Calculated properties

r2SCAN predicts that LaCuMnGe2 (I-4m2) has a wavenumber of the lowest-lying optical phonon at the Brillouin zone centre (negative if imaginary) of 80.50 cm⁻¹.
PET-OMat-S (machine-learned potential) predicts that Ba4PtPd (C2/m) has a wavenumber of the lowest-lying optical phonon at the Brillouin zone centre (negative if imaginary) of 37.70 cm⁻¹.
B3LYP predicts that Li2PbSe3 (Imm2) has a wavenumber of the lowest-lying optical phonon at the Brillouin zone centre (negative if imaginary) of 54.64 cm⁻¹.
r²SCAN+D3(BJ) gives PtNiTe4 (C2/m) a wavenumber of the lowest-lying optical phonon at the Brillouin zone centre (negative if imaginary) of 57.40 cm⁻¹.
PBEsol gives ordered PbCdSe0.5S0.5Te (Pm) a wavenumber of the lowest-lying optical phonon at the Brillouin zone centre (negative if imaginary) of 29.48 cm⁻¹.
HSE06 gives BiMoN3 (Cmcm) ((001) plane strained biaxially by -1%) a wavenumber of the lowest-lying optical phonon at the Brillouin zone centre (negative if imaginary) of -41.51 cm⁻¹.
rVV10 gives hafnium ditelluride (HfTe2) (R-3m) a wavenumber of the lowest-lying optical phonon at the Brillouin zone centre (negative if imaginary) of 17.52 cm⁻¹.
SevenNet-l3i5 (machine-learned potential) predicts that CaTi2Ir2 (I4/mmm) has a wavenumber of the lowest-lying optical phonon at the Brillouin zone centre (negative if imaginary) of 77.77 cm⁻¹.
PET-MAD-S 1.6 (machine-learned potential) predicts that BeCd2Zn2Se5 (Imm2) has a wavenumber of the lowest-lying optical phonon at the Brillouin zone centre (negative if imaginary) of 37.83 cm⁻¹.
HSE06 predicts that CdZn2SeTe2 (P2) ([010] axis strained uniaxially by +2.4%) has a wavenumber of the lowest-lying optical phonon at the Brillouin zone centre (negative if imaginary) of 31.13 cm⁻¹.
PBEsol predicts that InPS3 (Immm) has a wavenumber of the lowest-lying optical phonon at the Brillouin zone centre (negative if imaginary) of 19.55 cm⁻¹, a mean high-frequency relative permittivity of 8.417 and an isotropically averaged refractive index n(λ → ∞) of 2.901.
PBEsol gives FeCo2Pt (P4/mmm) a wavenumber of the lowest-lying optical phonon at the Brillouin zone centre (negative if imaginary) of 133.7 cm⁻¹.